We ran r²SCAN, contact part on cubic FeF₃ (iron(III) fluoride) [Im3̄] (element: Fe) and found that its contact hyperfine field at Fe is 36.5 T. We ran r²SCAN, contact part on triclinic Fe2 O5 Tl1 [P1̄] (element: Fe) and found that its contact hyperfine field at Fe is 29.3 T. When KFe(CN)3 [R-3m] (element: Fe) is calculated with r²SCAN, contact part, the contact hyperfine field at Fe is 0.00 T.